First-principles data

| Compound | Method | Formation energy per atom [eV/atom] |
|---|---|---|
| orthorhombic chromium arsenide | PBE | -0.2 |